Simulation summary

At the DFT (PBEsol) level, Al1 As3 Ga5 P3 in No. 6 shows a ΔH$_{f}$ of -0.4 eV atom⁻¹.
At the DFT (PBE) level, Ba3 O9 Sn1 Ti1 Zr1 in No. 38 shows a ΔH$_{f}$ of -2.8 eV atom⁻¹.
According to PET-OMat-S (machine-learned potential), TaVC2 in R-3m has a ΔH$_{f}$ of -0.5 eV atom⁻¹.
At the PET-OMat-S (machine-learned potential) level, θ-CuGa$_{2}$ in No. 123 shows a ΔH$_{f}$ of -0.1 eV atom⁻¹.
According to MACE-MPA-0 (machine-learned potential), Al1 Au1 Ga1 in No. 99 has a ΔH$_{f}$ of -0.2 eV atom⁻¹.
At the DFT (LDA) level, a two-dimensional crystal of Ga1 In2 Sb3 Te9 shows a ΔH$_{f}$ of -0.1 eV atom⁻¹.
According to DFT (PBE), Mo2 Ta1 W2 Y1 in No. 44 has a ΔH$_{f}$ of 0.1 eV atom⁻¹.
According to r2SCAN+rVV10, Bi1 Ga1 O3 in No. 155 (remark: doubtful: it includes the strain energy of another functional's geometry) has a ΔH$_{f}$ of -1.5 eV atom⁻¹.